[PBEsol] α-Al₂O₃: formation energy = -3.1 eV per atom; vs measured: formation enthalpy -1675.7 kJ/mol (corundum, single crystal, 298.15 K, combustion calorimetry)